First-principles data

At the r2SCAN level, ordered PbS₀.₅Te₀.₅ [Cm] shows an average nearest-neighbor distance around S (CN = 6) of 3.048 Å.
At the PBE level, Ag2 Li2 O1 S1 [Immm] shows an average nearest-neighbor distance around S (CN = 6) of 2.457 Å.
At the PBEsol level, La8 O8 S1 Se2 Te1 [C2/m] shows an average nearest-neighbor distance around S (CN = 6) of 3.110 Å and an average nearest-neighbor distance around Te (CN = 6) of 3.154 Å.